Crystal & System & Method & Remark & Result \\
\hline
bare TiN(100) surface & reaction Ru(dmbd)(CO)3 → Ru(dmbd)(CO)2* + CO* (Ru(dmbd)(CO)3 = tricarbonyl(2,3-dimethylbutadiene)ruthenium) at a full inhibitor layer of butanal (bound by butanal → C4H7O* + ½ H2; 5.6 per nm²), 1.78 nm² supercell & rev-vdW-DF2//r2SCAN+rVV10 & not checked against measurements; the inhibitors move aside, over an unknown barrier & reaction energy (from the separated reactants to the adsorbed products) 2.35 eV \\
SiClF* dissociation to SiCl* and F* on NiSi(010) with mixed Ni/Si termination (indexed with b < a < c) & - & optB88-vdW//rev-vdW-DF2 & not checked against measurements & reaction energy (each species adsorbed separately) -0.27 eV \\
dissociation of adsorbed RhF4 into adsorbed RhF3 and an adsorbed F atom on Si-terminated MnP-type RhSi(011) (axes b < a < c) & - & optB88-vdW//rev-vdW-DF2 & this method puts whole depositions too far uphill & reaction energy (each species adsorbed separately) -1.05 eV \\
amorphous SiO2 with 4.1 OH per nm² & reaction O-H* + Hf(MeCp)2Me(OMe) → O-Hf(MeCp)2Me* + MeOH (Hf(MeCp)2Me(OMe) = methoxo(methyl)bis(methylcyclopentadienyl)hafnium) at a full inhibitor layer of acetic acid (bound by AcOH + OH* → C2H3O2* + H2O; 3.4 per nm²), 1.45 nm² cell & HSE06-D3(BJ)//r2SCAN+rVV10 & not checked against measurements; a spectator ligand has slipped on or left its metal; one patch of a glass that a learned potential made; the slab has a lower form & reaction energy (from the separated reactants to the adsorbed products) 1.28 eV; reaction energy (from the separated reactants to the separated products) 1.30 eV \\
amorphous Si3N4 film surface with NH2 and NH site densities of 4.3 and 4.3 nm⁻², respectively & reaction N-H* + MoCl5 → N-MoCl4* + HCl at a full inhibitor layer of 2,2,6,6-tetramethyl-3,5-heptanedione (enol) (bound by Hthd + NH2* → C11H19O2* + NH3; 1.7 per nm²), 1.16 nm² supercell & optB88-vdW//r2SCAN+rVV10 & not checked against measurements; its edge-sharing tetrahedra may be unusually reactive; one patch of a glass that a learned potential made; the slab has a lower form & reaction energy (from the separated reactants to the separated products) 0.96 eV \\
the reaction Ti(CH3NCH2)(N(CH3)2)* → Ti(N(CH3)2)* + CH3NCH2* on Al-terminated γ-TiAl(110) & - & r2SCAN+rVV10//rev-vdW-DF2 & this method puts whole depositions too far uphill; the energy of spin polarization is rev-vdW-DF2's; the slab's lower magnetic state isn't used & reaction energy (each species adsorbed separately) 1.22 eV \\
*CH3NH → *CH2NH + *H on CoSi2(111) (Si-terminated) & - & r2SCAN+rVV10//rev-vdW-DF2 & not checked against measurements & reaction energy (each species adsorbed separately) 0.39 eV \\
cyclo[CH2CH2CH2CH2CHCH](ads) → cyclo[CH2CH2CH2CHCHCH](ads) + H(ads) over Al-terminated RuAl (100) & - & r2SCAN+rVV10//rev-vdW-DF2 & not checked against measurements & reaction energy (each species adsorbed separately) -0.05 eV \\
CH(ads) → C(ads) + H(ads) on CoSi(100) with Co/Si termination & - & rev-vdW-DF2 & not checked against measurements; the surface itself rearranges & reaction energy (each species adsorbed separately) 1.08 eV \\
the reaction Al(CH3)3F* → Al(CH3)3* + F* on W(110) & - & r2SCAN+rVV10//rev-vdW-DF2 & this method puts whole depositions too far uphill; a pose with a barely broken bond is lower & reaction energy (each species adsorbed separately) -0.26 eV \\
the reaction AlHCl* → AlCl* + H* on Rh(111) & - & optB88-vdW//rev-vdW-DF2 & this method puts whole depositions too far uphill; a bond is so stretched that an adsorbate may be little more than its pieces & reaction energy (each species adsorbed separately) -0.06 eV \\
bare Ru(0001) surface & reaction Hf(NMe2)4 → Hf(NMe2)3* + NMe2* (Hf(NMe2)4 = tetrakis(dimethylamido)hafnium) at a full inhibitor layer of chlorotrimethylsilane (bound by SiMe3Cl → SiC3H8Cl* + ½ H2; 1.9 per nm²), 1.57 nm² supercell & r2SCAN+rVV10 & not checked against measurements; other bonds change too; the inhibitors move aside, over an unknown barrier & reaction energy (from the separated reactants to the adsorbed products) -2.34 eV \\
dissociation of adsorbed SiHCl2 into adsorbed SiCl2 and H on the Si/Ti-terminated Ti5Si3(0001) surface & - & RPBE//rev-vdW-DF2 & not checked against measurements; the program warned about an electronic state; its magnetic state may differ from rev-vdW-DF2's & reaction energy (each species adsorbed separately) -0.89 eV \\
CH3C(CH2)O* → CH3CO* + CH2* on Mo(110) & - & RPBE//rev-vdW-DF2 & not checked against measurements & reaction energy (each species adsorbed separately) -0.16 eV \\
clean Si0.5Ge0.5(100)-p(2×2) with buckled dimers & reaction SiH3Cl → SiH3* + Cl*, 1.22 nm² supercell & HSE06-D3(BJ)//r2SCAN+rVV10 & not checked against measurements; one random arrangement of the alloy & reaction energy (from the separated reactants to the adsorbed products) -1.76 eV \\
hydrogenated amorphous silicon carbide (SiC:H) with 42% H (modelled as Si40C44H60) & reaction Si-CH3 + HF → Si-F + CH4 of one molecule with one Si-CH3 bond, at one 1.88 Å bond picked as typical, with the attacked Si bonded to 1 H and 3 C, and the leaving C to 3 H and 1 Si at angles of 109°, 111° and 115° to the bond & r2SCAN on r2SCAN+rVV10 geometries & the same calculation in r2SCAN+rVV10 missed its lab check on reaction energies; the glass is a bond-switching model & reaction energy (from the free gas and the empty glass, with the by-product removed to the gas, negative if favourable) -1.91 eV \\
non-crystalline HfSiO4 & reaction Si-O + H2 → Si-H + H-O of one molecule with one Si-O bond, site selected as typical, Si–O distance 1.61 Å, first shell of 4 O for the attacked Si and 2 Si for the leaving O, Si–O–Si = 136° & PBE0-D3(BJ) on r2SCAN+rVV10 geometries & the same calculation in r2SCAN+rVV10 missed its lab check on reaction energies; a learned potential made the glass; other bonds change too; the search is unsure in glasses with a metal; the attacked bond doesn't fully break & reaction energy (from the free gas and the empty glass, negative if favourable) 1.75 eV \\
the reaction SiH3SiH2SiH2* → SiH2SiH2* + SiH3* on Si-terminated hexagonal MoSi2(10-11) & - & rev-vdW-DF2 & not checked against measurements; a bond is so stretched that an adsorbate may be little more than its pieces & reaction energy (each species adsorbed separately) -0.94 eV \\
amorphous WO3 with 4.1 × 10¹⁴ OH/cm² (model of W native oxide) & reaction Ru(dmbd)(CO)3 → C9H9O3Ru* + H* (by C-H scission; Ru(dmbd)(CO)3 = tricarbonyl(2,3-dimethylbutadiene)ruthenium), 1.46 nm² supercell & HSE06-D3(BJ)//r2SCAN+rVV10 & not checked against measurements; one patch of a glass that a learned potential made & reaction energy (from the separated reactants to the adsorbed products) 0.68 eV \\
the reaction Ir(CH2CHCH2)* + H* → Ir* + CH3CHCH2* on Ir(111) & - & rev-vdW-DF2 & this method puts whole depositions too far uphill & reaction energy (each species adsorbed separately) 0.93 eV \\
non-crystalline Si2N2O & reaction Si-O + H2O → Si-OH + H-O of one molecule with one Si-O bond, averaged over 3 representative bonds & rev-vdW-DF2 on r2SCAN+rVV10 geometries & the same calculation in r2SCAN+rVV10 missed its lab check on reaction energies; a learned potential made the glass; at some sites the attacked bond doesn't fully break & reaction energy (from the free gas and the empty glass, negative if favourable) 1.33 eV \\
*CO2 → *CO + *O on TaSi2(10-12) (Si-terminated) & - & RPBE//rev-vdW-DF2 & not checked against measurements; the surface itself rearranges & reaction energy (each species adsorbed separately) -1.62 eV \\
bare C54-phase TiSi2(001) & reaction Hf(NMe2)4 → Hf(NMe2)3* + NMe2* (Hf(NMe2)4 = tetrakis(dimethylamido)hafnium) at a full inhibitor layer of pyridine (bound by pyridine → C5H4N* + H*; 3.8 per nm²), 1.57 nm² supercell & optB88-vdW//r2SCAN+rVV10 & not checked against measurements; the inhibitors move aside, over an unknown barrier; the slab has a lower form & reaction energy (from the separated reactants to the adsorbed products) 0.84 eV \\
otherwise H-covered 4H-SiC(11-20) & reaction BH2* → BH* + H* (decomposition of an adsorbed fragment; the group's H moves to a surface C atom that is bonded to its site) at two bonded surface atoms (Si-BH2 and bare C), 1.07 nm² surface cell & ωB97M-V//r2SCAN+rVV10 with a CCSD(T) cluster correction & not checked against measurements; other bonds change too; the initial surface has a lower form; the surface rearranged as it relaxed & reaction energy -0.07 eV \\
the reaction SiClF* → SiCl* + F* on Si-terminated PtSi(011) (axes b < a < c) & - & optB88-vdW//rev-vdW-DF2 & not checked against measurements & reaction energy (each species adsorbed separately) -0.35 eV \\
Langmuir–Hinshelwood step H2O* + O* → 2 OH* on the Si termination of NbSi2(10-12) & - & RPBE//rev-vdW-DF2 & not checked against measurements; the surface itself rearranges & reaction energy (each species adsorbed separately) -0.57 eV \\
amorphous SiO2 with one OH group per six Si atoms (Si36O75H6 model) & reaction Si-O + HF → Si-F + H-O of one molecule with one Si-O bond, site selected as typical, Si–O distance 1.62 Å, first shell of 4 O for the attacked Si and 2 Si for the leaving O, Si–O–Si = 131° & r2SCAN on r2SCAN+rVV10 geometries & the same calculation in r2SCAN+rVV10 missed its lab check on reaction energies; the glass is a bond-switching model; the attacked bond doesn't fully break & reaction energy (from the free gas and the empty glass, negative if favourable) 0.30 eV \\
H/Si(001)-(2×1) with rebonded SB-type steps & reaction SiH2(g) + H* → SiH3* (insertion in a surface bond) at a surface Si atom that is rebonded to a step, 4.73 nm² surface cell & ωB97M-V//r2SCAN+rVV10 & not checked against measurements; a structure isn't fully relaxed & reaction energy (from the separated reactants to the product) -2.67 eV \\
reaction H2* + Br* → HBr* + H* on Mo/N-terminated β-Mo2N(001) & - & RPBE//rev-vdW-DF2 & not checked against measurements & reaction energy (each species adsorbed separately) 1.68 eV \\
amorphous TiO2 with 4.1 OH per nm² & reaction C4H10O3P* + H2O → BuPO3H2 + OH* at a full inhibitor layer of butylphosphonic acid (bound by BuPO3H2 + OH* → PC4H10O3* + H2O; 3.4 per nm²), 1.46 nm² cell & r2SCAN+rVV10 & this method missed its lab check on layers' densities and losses; one patch of a glass that a learned potential made & reaction energy (from the separated reactants to the adsorbed products) 1.06 eV; reaction energy (from the separated reactants to the separated products) 1.60 eV; desorption energy of the gaseous product 0.54 eV \\
bare rutile SnO2(110) & etch step HCl(g) → Cl (on 1 Sn) + H (on 1 O) (HCl splitting its H-Cl bond, starting over Sn and O), 1.29 nm² cell & r2SCAN+rVV10 & not checked against measurements; sensitive to the slab's thickness & reaction energy (from the separated reactants to the product) -2.48 eV \\
amorphous SiCN:H with a hydrogen content of 39 at.% (simulation cell Si36N22C28H54) & reaction Si-CH3 + HBr → Si-Br + CH4 of one molecule with one Si-CH3 bond, averaged over 3 representative bonds & rev-vdW-DF2 on r2SCAN+rVV10 geometries & the same calculation in r2SCAN+rVV10 missed its lab check on reaction energies; the glass is a bond-switching model & reaction energy (from the free gas and the empty glass, with the by-product removed to the gas, negative if favourable) -1.19 eV \\